Relaxed structures from a DFT study of N on Si's site at the Si core of the Lomer edge dislocation in SiC (F-43m)

They can include metastable forms and reference structures, such as a clean host or a free molecule. Learned potentials proposed many of the starting structures, and made any amorphous part.

The defect in the dipole's cell (C280NSi279, charge +1), relaxed in r2SCAN:
560
Lattice="15.3561 -15.482 -1.5404 15.3562 15.482 1.5401 0 0 12.3218" pbc="T T T"
C 8.187 -4.054 -0.189
Si 15.315 -13.82 0
C 13.917 -12.651 0
C 16.973 -12.728 -0.001
Si 15.749 -9.399 0
Si 18.83 -9.446 -0.001
Si 12.737 -9.318 0.001
Si 9.729 -9.21 0
C 20.433 -8.356 0
C 14.276 -8.265 0
C 17.315 -8.307 -0.001
C 8.187 -8.196 0
C 11.266 -8.203 0
Si 6.654 -5.13 -0.044
Si 9.721 -5.13 -0.044
Si 12.74 -5.077 0
Si 15.731 -4.989 -0.001
Si 18.82 -4.948 0
Si 21.966 -4.88 0
Si 25.122 -4.88 0
C 5.174 -4.062 0.001
C 11.201 -4.062 0.001
C 14.158 -3.904 -0.001
C 17.211 -3.859 0
C 20.337 -3.791 0
C 26.75 -3.791 0
C 23.544 -3.693 0
Si 7.054 -1.075 0.005
Si 9.321 -1.076 0.005
Si 4.193 -0.678 0.003
Si 12.181 -0.678 0.003
Si 1.133 -0.581 0.002
Si 15.242 -0.581 0.001
Si 18.351 -0.515 0
Si 28.736 -0.515 0
Si 21.549 -0.365 0
Si 25.538 -0.365 0
C 15.066 -14.904 1.541
Si 14.073 -11.562 1.541
Si 17.124 -11.634 1.54
C 18.763 -10.568 1.538
C 15.665 -10.491 1.54
C 12.675 -10.37 1.541
Si 8.187 -7.174 1.53
Si 11.261 -7.167 1.527
Si 14.287 -7.197 1.54
Si 17.326 -7.195 1.54
Si 20.435 -7.205 1.54
Si 23.544 -7.209 1.54
C 6.666 -6.134 1.512
C 9.709 -6.134 1.512
C 12.775 -6.116 1.539
C 15.786 -6.082 1.539
C 18.866 -6.076 1.54
C 21.988 -6.037 1.54
Si 8.188 -3.151 1.502
Si 5.242 -3.022 1.544
Si 11.133 -3.022 1.544
Si 14.043 -2.821 1.541
Si 17.097 -2.758 1.541
Si 20.256 -2.666 1.54
Si 26.831 -2.666 1.54
Si 23.544 -2.537 1.54
C 6.763 -2.054 1.544
C 9.612 -2.055 1.544
C 3.931 -1.76 1.54
C 12.444 -1.76 1.54
C 15.463 -1.669 1.54
C 18.558 -1.611 1.54
C 28.529 -1.611 1.54
C 21.771 -1.48 1.54
C 25.317 -1.48 1.54
Si 6.25 1.423 1.537
Si 10.125 1.422 1.537
Si 3.051 1.594 1.54
Si 13.323 1.594 1.539
Si 16.417 1.662 1.54
Si 19.438 1.758 1.541
Si 27.649 1.759 1.54
Si 22.255 2.085 1.541
Si 24.833 2.085 1.54
C 8.187 2.398 1.538
C 4.79 2.64 1.534
C 11.585 2.64 1.534
C 14.758 2.754 1.539
C 17.815 2.831 1.54
C 20.701 3.049 1.541
C 26.386 3.049 1.541
C 23.544 3.323 1.541
Si 6.623 5.944 1.54
Si 9.752 5.944 1.54
Si 12.901 6.036 1.54
Si 15.982 6.083 1.54
Si 18.994 6.164 1.541
Si 22.002 6.271 1.54
C 8.188 7.108 1.54
C 11.298 7.126 1.54
C 14.416 7.175 1.54
C 17.455 7.217 1.54
C 20.465 7.279 1.541
Si 18.991 10.405 1.54
Si 12.911 10.533 1.54
Si 16 10.493 1.539
C 14.52 11.623 1.54
C 17.573 11.578 1.54
Si 15.311 -13.818 3.081
C 16.969 -12.726 3.081
C 13.914 -12.648 3.082
Si 15.747 -9.398 3.08
Si 18.83 -9.448 3.08
Si 12.731 -9.309 3.077
Si 9.725 -9.201 3.078
C 20.433 -8.357 3.08
C 14.275 -8.263 3.08
C 17.315 -8.308 3.08
C 8.187 -8.18 3.075
C 11.258 -8.187 3.073
Si 6.651 -5.15 3.074
Si 9.724 -5.15 3.074
Si 12.739 -5.073 3.081
Si 15.734 -4.99 3.08
Si 18.822 -4.949 3.08
Si 21.966 -4.88 3.08
Si 25.121 -4.88 3.08
C 8.187 -4.166 3.052
C 5.175 -4.06 3.081
C 11.2 -4.06 3.08
C 14.165 -3.906 3.08
C 17.215 -3.86 3.08
C 20.34 -3.791 3.08
C 26.748 -3.791 3.08
C 23.544 -3.693 3.08
Si 7.037 -1.042 3.084
Si 9.338 -1.043 3.084
Si 4.175 -0.678 3.082
Si 12.2 -0.678 3.081
Si 1.123 -0.582 3.081
Si 15.252 -0.582 3.081
Si 18.356 -0.515 3.081
Si 28.731 -0.515 3.081
Si 21.551 -0.364 3.081
Si 25.536 -0.364 3.081
C 5.9 0.371 3.079
C 10.475 0.371 3.079
C 2.799 0.513 3.08
C 13.575 0.513 3.08
C 16.665 0.578 3.081
C 19.762 0.674 3.081
C 27.326 0.675 3.081
C 22.725 1.07 3.081
C 24.362 1.07 3.081
Si 8.187 3.574 3.081
Si 4.912 3.754 3.078
Si 11.463 3.753 3.078
Si 14.607 3.848 3.08
Si 17.659 3.92 3.081
Si 20.61 4.1 3.081
Si 26.478 4.1 3.081
Si 23.544 4.287 3.081
C 6.598 4.777 3.079
C 9.777 4.777 3.079
C 12.967 4.914 3.078
C 16.066 4.991 3.08
C 19.056 5.112 3.081
C 22.014 5.272 3.082
C 25.073 5.272 3.082
Si 11.296 8.276 3.08
Si 14.405 8.287 3.08
Si 17.444 8.285 3.08
Si 20.47 8.315 3.067
C 9.743 9.445 3.08
C 12.865 9.406 3.08
C 15.945 9.4 3.08
C 18.956 9.366 3.079
Si 14.634 12.724 3.081
Si 17.688 12.661 3.082
C 16.268 13.813 3.08
C 15.066 -14.905 4.621
Si 14.069 -11.558 4.621
Si 17.123 -11.634 4.621
C 18.763 -10.567 4.623
C 15.664 -10.489 4.621
C 12.67 -10.362 4.621
Si 8.187 -7.174 4.621
Si 11.268 -7.175 4.621
Si 14.289 -7.196 4.621
Si 17.327 -7.195 4.621
Si 20.436 -7.206 4.621
Si 23.544 -7.209 4.62
C 6.646 -6.159 4.621
C 9.729 -6.159 4.621
C 12.778 -6.117 4.621
C 15.789 -6.083 4.621
C 18.868 -6.076 4.62
C 21.988 -6.037 4.62
Si 8.188 -3.171 4.621
Si 5.245 -3.018 4.621
Si 11.13 -3.018 4.621
Si 14.045 -2.822 4.621
Si 17.099 -2.759 4.621
Si 20.257 -2.667 4.621
Si 26.83 -2.667 4.621
Si 23.544 -2.538 4.621
C 6.77 -2.054 4.621
C 9.605 -2.054 4.621
C 3.929 -1.76 4.621
C 12.446 -1.76 4.621
C 15.466 -1.67 4.621
C 18.56 -1.611 4.621
C 28.527 -1.611 4.621
C 21.772 -1.48 4.621
C 25.316 -1.48 4.621
Si 6.237 1.434 4.621
Si 10.138 1.433 4.621
Si 3.047 1.597 4.621
Si 13.328 1.596 4.621
Si 16.42 1.664 4.621
Si 19.44 1.76 4.621
Si 27.647 1.76 4.621
Si 22.255 2.086 4.621
Si 24.832 2.086 4.621
C 8.187 2.403 4.621
C 4.782 2.65 4.621
C 11.593 2.65 4.621
C 14.762 2.756 4.621
C 17.817 2.833 4.622
C 20.702 3.051 4.622
C 26.385 3.051 4.622
C 23.544 3.324 4.622
Si 6.623 5.942 4.621
Si 9.752 5.942 4.621
Si 12.901 6.034 4.62
Si 15.984 6.084 4.62
Si 19.001 6.173 4.617
Si 22.006 6.281 4.618
C 8.188 7.107 4.621
C 11.298 7.125 4.62
C 14.416 7.174 4.62
C 17.456 7.219 4.62
C 20.473 7.295 4.613
Si 18.992 10.409 4.621
Si 12.909 10.533 4.621
Si 15.997 10.492 4.621
C 14.516 11.622 4.62
C 17.566 11.576 4.62
Si 15.314 -13.819 6.16
C 16.972 -12.728 6.162
C 13.916 -12.649 6.16
Si 15.747 -9.397 6.161
Si 18.829 -9.446 6.162
Si 12.73 -9.309 6.165
Si 9.725 -9.201 6.163
C 20.432 -8.356 6.161
C 14.275 -8.263 6.162
C 17.314 -8.307 6.161
C 8.187 -8.18 6.166
C 11.258 -8.187 6.169
Si 6.651 -5.15 6.167
Si 9.724 -5.15 6.167
Si 12.739 -5.073 6.16
Si 15.734 -4.99 6.161
Si 18.822 -4.949 6.161
Si 21.966 -4.88 6.161
Si 25.121 -4.88 6.161
C 8.187 -4.166 6.189
C 5.175 -4.06 6.161
C 11.2 -4.06 6.161
C 14.165 -3.906 6.161
C 17.215 -3.86 6.161
C 20.34 -3.791 6.161
C 26.748 -3.791 6.161
C 23.544 -3.693 6.161
Si 7.037 -1.042 6.157
Si 9.338 -1.043 6.157
Si 4.175 -0.678 6.16
Si 12.2 -0.678 6.16
Si 1.123 -0.582 6.161
Si 15.252 -0.582 6.16
Si 18.357 -0.515 6.161
Si 28.731 -0.515 6.161
Si 21.551 -0.365 6.161
Si 25.536 -0.365 6.161
C 5.9 0.371 6.162
C 10.475 0.371 6.162
C 2.799 0.513 6.161
C 13.575 0.513 6.161
C 16.665 0.577 6.161
C 19.762 0.674 6.161
C 27.326 0.674 6.161
C 22.725 1.069 6.161
C 24.362 1.069 6.161
Si 8.187 3.574 6.161
Si 4.911 3.754 6.163
Si 11.464 3.754 6.163
Si 14.608 3.848 6.162
Si 17.662 3.924 6.161
Si 20.612 4.105 6.161
Si 26.475 4.105 6.161
Si 23.544 4.291 6.161
C 6.598 4.778 6.162
C 9.777 4.777 6.162
C 12.968 4.914 6.163
C 16.068 4.992 6.162
C 19.061 5.12 6.161
C 22.016 5.279 6.161
C 25.072 5.279 6.161
Si 11.295 8.276 6.161
Si 14.404 8.287 6.161
Si 17.442 8.286 6.161
Si 20.463 8.307 6.161
C 9.743 9.445 6.161
C 12.863 9.405 6.161
C 15.942 9.399 6.161
C 18.953 9.365 6.161
Si 14.632 12.723 6.161
Si 17.686 12.66 6.161
C 16.265 13.812 6.161
C 15.073 -14.906 7.701
Si 14.073 -11.562 7.7
Si 17.125 -11.634 7.701
C 18.764 -10.566 7.702
C 15.665 -10.491 7.701
C 12.675 -10.37 7.7
Si 8.188 -7.174 7.711
Si 11.261 -7.167 7.714
Si 14.287 -7.197 7.702
Si 17.326 -7.194 7.702
Si 20.435 -7.205 7.701
Si 23.544 -7.208 7.701
C 6.666 -6.134 7.73
C 9.709 -6.134 7.73
C 12.775 -6.116 7.702
C 15.786 -6.082 7.702
C 18.866 -6.076 7.701
C 21.988 -6.037 7.701
Si 8.188 -3.151 7.739
Si 5.242 -3.022 7.698
Si 11.133 -3.022 7.697
Si 14.043 -2.821 7.7
Si 17.097 -2.758 7.701
Si 20.256 -2.666 7.701
Si 26.831 -2.667 7.701
Si 23.544 -2.537 7.701
C 6.763 -2.054 7.697
C 9.612 -2.055 7.697
C 3.931 -1.76 7.702
C 12.444 -1.76 7.702
C 15.463 -1.669 7.701
C 18.558 -1.611 7.701
C 28.529 -1.611 7.701
C 21.771 -1.48 7.701
C 25.317 -1.48 7.701
Si 6.25 1.423 7.705
Si 10.125 1.423 7.705
Si 3.051 1.594 7.702
Si 13.324 1.594 7.702
Si 16.417 1.663 7.701
Si 19.439 1.759 7.7
Si 27.648 1.76 7.7
Si 22.255 2.086 7.7
Si 24.832 2.086 7.7
C 8.187 2.398 7.703
C 4.79 2.64 7.708
C 11.585 2.64 7.708
C 14.759 2.754 7.702
C 17.816 2.833 7.7
C 20.702 3.051 7.7
C 26.386 3.051 7.7
C 23.544 3.324 7.7
Si 6.623 5.944 7.701
Si 9.752 5.944 7.701
Si 12.902 6.036 7.702
Si 15.984 6.084 7.702
Si 19.001 6.173 7.705
Si 22.006 6.281 7.704
C 8.188 7.108 7.701
C 11.298 7.126 7.702
C 14.417 7.175 7.702
C 17.457 7.219 7.702
C 20.473 7.295 7.709
Si 18.992 10.41 7.701
Si 12.909 10.533 7.701
Si 15.997 10.492 7.701
C 14.516 11.622 7.701
C 17.566 11.576 7.701
Si 15.316 -13.819 9.241
C 13.918 -12.651 9.241
C 16.974 -12.728 9.241
Si 15.749 -9.399 9.241
Si 18.83 -9.445 9.241
Si 12.737 -9.318 9.24
Si 9.729 -9.21 9.241
C 20.433 -8.355 9.241
C 14.276 -8.265 9.241
C 17.315 -8.307 9.241
C 8.187 -8.196 9.242
C 11.266 -8.203 9.241
Si 12.74 -5.077 9.242
Si 15.731 -4.988 9.242
Si 18.82 -4.948 9.242
Si 21.966 -4.88 9.241
Si 25.122 -4.88 9.241
C 5.174 -4.062 9.241
C 11.201 -4.062 9.24
C 14.157 -3.904 9.242
C 17.211 -3.859 9.242
C 20.337 -3.791 9.241
C 26.75 -3.791 9.241
C 23.544 -3.693 9.241
Si 7.054 -1.075 9.236
Si 9.321 -1.076 9.236
Si 4.193 -0.678 9.238
Si 12.182 -0.678 9.238
Si 1.133 -0.581 9.24
Si 15.242 -0.581 9.24
Si 18.351 -0.515 9.241
Si 28.736 -0.515 9.24
Si 21.549 -0.365 9.241
Si 25.538 -0.365 9.241
C 2.811 0.509 9.243
C 13.563 0.509 9.243
C 16.658 0.576 9.242
C 19.758 0.674 9.241
C 27.329 0.674 9.241
C 22.725 1.069 9.241
C 24.363 1.069 9.241
Si 8.187 3.576 9.241
Si 4.912 3.756 9.243
Si 11.463 3.756 9.243
Si 14.606 3.848 9.242
Si 17.658 3.92 9.241
Si 20.609 4.1 9.241
Si 26.478 4.1 9.24
Si 23.544 4.287 9.241
C 6.598 4.779 9.242
C 9.776 4.779 9.242
C 12.967 4.916 9.242
C 16.066 4.991 9.241
C 19.056 5.112 9.24
C 22.014 5.271 9.24
C 25.073 5.272 9.24
Si 11.296 8.277 9.242
Si 14.405 8.288 9.242
Si 17.444 8.285 9.242
C 9.743 9.445 9.242
C 12.865 9.406 9.242
C 15.945 9.4 9.242
C 18.956 9.366 9.243
Si 14.634 12.724 9.241
Si 17.688 12.661 9.24
C 16.268 13.813 9.241
Si 6.654 -5.13 9.286
Si 9.721 -5.13 9.286
C 5.919 0.345 9.26
C 10.456 0.345 9.26
Si 20.47 8.315 9.255
C 8.187 -4.054 9.431
C 15.073 -14.906 10.781
Si 14.074 -11.563 10.781
Si 17.126 -11.634 10.781
C 18.764 -10.566 10.781
C 15.666 -10.491 10.781
C 12.676 -10.371 10.781
Si 8.187 -7.192 10.782
Si 11.276 -7.191 10.782
Si 14.29 -7.199 10.782
Si 17.327 -7.194 10.781
Si 20.436 -7.205 10.782
Si 23.544 -7.208 10.782
C 6.641 -6.182 10.782
C 9.733 -6.182 10.782
C 12.778 -6.12 10.782
C 15.787 -6.082 10.782
C 18.866 -6.076 10.782
C 21.988 -6.037 10.782
Si 5.301 -3.055 10.782
N 8.188 -3.14 10.782
Si 11.074 -3.054 10.782
Si 14.009 -2.825 10.781
Si 17.084 -2.759 10.781
Si 20.252 -2.667 10.781
Si 26.836 -2.667 10.781
Si 23.544 -2.538 10.781
C 6.945 -2.206 10.782
C 9.43 -2.207 10.782
C 4.014 -1.757 10.782
C 12.36 -1.757 10.782
C 15.431 -1.668 10.781
C 18.547 -1.61 10.781
C 28.541 -1.61 10.781
C 21.768 -1.48 10.781
C 25.32 -1.48 10.781
Si 6.249 1.43 10.782
Si 10.126 1.43 10.782
Si 3.054 1.595 10.782
Si 13.321 1.595 10.782
Si 16.415 1.662 10.781
Si 19.437 1.758 10.781
Si 27.65 1.759 10.781
Si 22.255 2.085 10.781
Si 24.833 2.085 10.781
C 8.187 2.4 10.782
C 4.79 2.645 10.782
C 11.584 2.644 10.782
C 14.757 2.754 10.782
C 17.814 2.831 10.781
C 20.701 3.049 10.781
C 26.387 3.049 10.781
C 23.544 3.323 10.781
Si 6.623 5.944 10.782
Si 9.752 5.944 10.782
Si 12.901 6.036 10.782
Si 15.982 6.083 10.782
Si 18.994 6.164 10.78
Si 22.002 6.271 10.781
C 8.188 7.109 10.782
C 11.298 7.126 10.782
C 14.416 7.175 10.782
C 17.455 7.217 10.781
C 20.465 7.279 10.781
Si 18.991 10.406 10.782
Si 12.911 10.533 10.782
Si 16 10.493 10.783
C 14.52 11.623 10.782
C 17.574 11.578 10.782
C 5.919 0.345 12.303
C 10.456 0.345 12.303
C 2.811 0.509 12.32
C 13.563 0.509 12.32
C 16.658 0.576 12.321
C 19.758 0.673 12.321
C 27.329 0.674 12.321
C 22.725 1.069 12.322
C 24.363 1.069 12.322
Si 8.187 3.576 12.322
Si 4.912 3.756 12.321
Si 11.463 3.756 12.321
Si 14.605 3.848 12.321
Si 17.657 3.919 12.322
Si 20.608 4.099 12.322
Si 26.479 4.099 12.322
Si 23.544 4.285 12.322
C 6.598 4.779 12.322
C 9.776 4.779 12.322
C 12.967 4.915 12.321
C 16.065 4.991 12.322
C 19.055 5.111 12.322
C 22.013 5.269 12.322
C 25.074 5.269 12.322
Si 11.296 8.277 12.322
Si 14.405 8.287 12.322
Si 17.441 8.283 12.322
Si 20.455 8.291 12.322
C 9.743 9.445 12.322
C 12.865 9.406 12.322
C 15.944 9.399 12.322
C 18.953 9.362 12.322
Si 14.647 12.723 12.322
Si 17.722 12.657 12.322
C 16.3 13.814 12.322
